Simulation summary

crystal & case & theory & remark & isotropic ⁶⁷Zn hyperfine coupling constant [MHz] & ⁶⁷Zn hyperfine principal value (smallest in magnitude) [MHz] & intermediate-magnitude principal value of the ⁶⁷Zn hyperfine tensor [MHz] & largest-magnitude principal value of the ⁶⁷Zn hyperfine tensor [MHz] \\
\hline
InGaZnO$_4$ (amorphous) & Zn atom (neighbours O at 1.86, 1.94 and 2.02 Å; nearest metal Zn at 2.84 Å; 2.21 Å from the defect) at an O vacancy with one H 3.5 Å away (charge 0; as H on metal; the missing O was bonded to 1 In, 1 Ga and 2 Zn; the metals nearest to the vacant site are Zn at 1.6 Å, Ga at 2.1 Å, Zn at 2.2 Å, Zn at 2.2 Å and Zn at 3.6 Å) & LAK on r²SCAN geometries & not checked against measurements; a learned potential made the glass; the isotropic part lacks core polarization; this form is never the stable one in HSE06 & 51.8 & 44.5 & 46.6 & 64.1 \\
a-GaZnO (Ga:Zn = 1:5) & Zn atom (neighbours O at 1.82, 1.87 and 2.02 Å; nearest metal Ga at 2.86 Å; 2.08 Å from the defect) at an O vacancy with one H 2.4 Å away (charge 0; as H on metal; the missing O was bonded to 1 Ga and 3 Zn; the metals nearest to the vacant site are Ga at 1.7 Å, Zn at 2.1 Å, Zn at 2.1 Å, Zn at 2.5 Å and Ga at 3.2 Å) & LAK on r²SCAN geometries & not checked against measurements; a learned potential made the glass; the isotropic part lacks core polarization; this form is never the stable one in HSE06 & -16.4 & -10.1 & -17.4 & -21.7 \\
amorphous Ga-Zn oxide (Ga:Zn = 1:2) & Zn atom (neighbours O at 1.93, 2.06, 2.09 and 2.14 Å; nearest metal Zn at 2.76 Å; 2.09 Å from the defect) at an O vacancy holding one H (charge 0; as H on metal; the missing O was bonded to 2 Ga and 1 Zn; nearest metals Ga at 1.7 Å, Ga at 2.0 Å, Zn at 2.1 Å, Zn at 2.5 Å and Zn at 3.4 Å) & HSE06 on r²SCAN geometries & not checked against measurements; a learned potential made the glass; the isotropic part lacks core polarization; this form is never the stable one in HSE06 & 108 & 99.0 & 102 & 123 \\
amorphous In-Ga-Zn oxide (In:Ga:Zn = 1:1:4) & Zn atom (neighbours O at 1.89, 2.01 and 2.46 Å; nearest metal Zn at 2.87 Å; 1.51 Å from the defect) with the most spin in its sphere at an O vacancy with one H 2.2 Å away (charge 0; as H on metal; the missing O was bonded to 4 Zn; the metals nearest to the vacant site are Zn at 1.5 Å, Zn at 2.3 Å, Zn at 2.9 Å, Zn at 3.1 Å and Zn at 3.2 Å) & LAK on r²SCAN geometries & not checked against measurements; a learned potential made the glass; it may ionize in a larger cell; the isotropic part lacks core polarization; this form is never the stable one in HSE06 & 585 & 575 & 577 & 605 \\
amorphous multicomponent oxide with In, Ga and Zn cations in a mole ratio of 5:1:6 & Zn atom (neighbours O at 1.90, 1.98 and 2.00 Å; nearest metal Zn at 2.80 Å; 1.89 Å from the defect) with the most spin in its sphere at an O vacancy with one H 2.7 Å away (charge 0; as H on metal; the missing O was bonded to 1 In and 3 Zn; the metals nearest to the vacant site are Zn at 1.9 Å, Zn at 2.0 Å, In at 2.2 Å, Zn at 2.2 Å and Zn at 3.1 Å) & LAK on r²SCAN geometries & not checked against measurements; a learned potential made the glass; it may ionize in a larger cell; the isotropic part lacks core polarization; this form is never the stable one in HSE06 & 264 & 253 & 255 & 283 \\